Crystal & Symmetry & Case & Method & Remark & Result \\
\hline
tetragonal CrRh$_6$Ga & P4/mmm, no. 123 & neutral Cr-on-Ga antisite, 32-atom cell & PBEsol & - & density of electronic states g(E) within roughly 0.4 eV on either side of the Fermi level 0.932 states/eV per atom; spin polarization P close to the Fermi level 11.42 %; total spin moment per cell 2.016 μB; largest single-site spin moment (m$_{max}$) 1.038 μB \\
orthorhombic Ru$_5$Pt$_3$ & Cmm2, no. 35 & neutral missing Ru atom (next to 5 Pt and 7 Ru), 32-atom cell & HSE06 & - & density of electronic states g(E) within roughly 0.4 eV on either side of the Fermi level 0.869 states/eV per atom \\
tetragonal CaLa$_2$Pd$_3$ & P4/mmm, no. 123 & Sr on the La site, 1 in 8 & HISS & - & density of electronic states g(E) within roughly 0.4 eV on either side of the Fermi level 0.450 states/eV per atom \\
ZnGeAs2 & P-4m2 & In substituting for Ge, 1 in 8 & HSE06 & doubtful & density of electronic states g(E) within roughly 0.4 eV on either side of the Fermi level 0.186 states/eV per atom \\